Computed values

formula	space group	case	method	remark	enthalpy of formation [eV/atom]
KRuO3	P21/c	-	HSE06	-	-1.25
CuSbTe	Pmn21	-	HSE06	doubtful: it includes the strain energy of another functional's geometry	0.00
Cs3VO2S2	Imm2	-	PBEsol	-	-1.68
Mg3Au4Ga	P4/mmm	-	r²SCAN	-	-0.48
PtAg3	P63/mmc	input structure: Cmcm, No. 63	r2SCAN+SOC	-	0.14
CaZnGa3	I-4m2	-	r²SCAN	-	-0.44
Pb3Cd3SeTe5	Cm	-	r²SCAN	doubtful: it includes the strain energy of another functional's geometry	-0.45
HgMgSeTe	P3m1	-	r²SCAN	-	-0.69